Within PBEsol, monoclinic Rb2YBiTe4 (P2/m) (remark: without LO-TO splitting) is found to have a top optical phonon of 162 cm⁻¹. Within HSEsol, tetragonal Cd3SnSe4 (I-42m) (remark: without LO-TO splitting) is found to have a top optical phonon of 181 cm⁻¹. hexagonal ZrNi2Zn3 (P6/mmm) was studied in HSE06 (remark: without LO-TO splitting), where its top optical phonon equals 336 cm⁻¹. Within r2SCAN+rVV10, trigonal ZrMoSe3Te (P3m1) (shear strain of +1.5% between the [1-100] and [0001] directions) (remark: without LO-TO splitting) is found to have a top optical phonon of 298 cm⁻¹. tetragonal Ag2ZnSnTe4 (I-4) ((001) biaxial strain, ε = +2.25%) was studied in PET-OMat-S (machine-learned potential) (remark: without LO-TO splitting), where its top optical phonon equals 165 cm⁻¹. Within r2SCAN+D3(BJ)-ATM, tetragonal ordered Sr0.5Ca0.5O (I41/amd) (remark: without LO-TO splitting) is found to have a top optical phonon of 361 cm⁻¹. monoclinic Sr2CrNbO6 (C2/m) (external pressure of 4 GPa) was studied in MACE-MPA-0 (machine-learned potential) (remark: not the ground state; without LO-TO splitting), where its top optical phonon equals 816 cm⁻¹. Pd8Te (I4/mmm) was studied in GFN1-xTB (tight binding) (remark: without LO-TO splitting), where its top optical phonon equals 182 cm⁻¹.